First-principles data

KSiBO4 (Cm, monoclinic); HSE06; theoretical band gap 6.99 eV
Rb2WSe4 (Pnma); HSE06; theoretical band gap 2.00 eV
Mn2Ni6H (Fm-3m, cubic); r2SCAN; theoretical band gap 0.00 eV
LuMgPtIn (F-43m, cubic); HSE06; theoretical band gap 0.00 eV
VTc2Ga (Fm-3m, cubic); r2SCAN; theoretical band gap 0.00 eV
PbVO3 (P4mm); HSE06; theoretical band gap 3.03 eV
B8Se12S3I6 (P63/m, hexagonal); HSE06; theoretical band gap 2.08 eV
KOs(PO4)2 (C2/m, monoclinic); r2SCAN; theoretical band gap 1.14 eV
SmZrSb (I4/mmm, tetragonal); r2SCAN (remark: 4f levels left out); theoretical band gap 0.00 eV
magnesium tetraphosphide (MgP4) (P21/c, monoclinic); DD-r2SCANH; theoretical band gap 1.29 eV
RbCdCl3 (P4/mbm); HSE06; theoretical band gap 3.52 eV
Rb2MgI4 (I4/mmm, tetragonal); HSE06; theoretical band gap 3.53 eV